Computed values

Within DD-RSH-CAM, a substitutional lanthanum impurity at the silicon site in zinc blende GeSi (F$\bar{4}$3m, cubic) (remark: not converged with the cell's size; a charge may not be stable; unreliable, as a larger cell changes the relaxation energy greatly; this method missed its lab check on levels) is found to have a mean phonon energy (hole capture at charge -1) of 19 meV.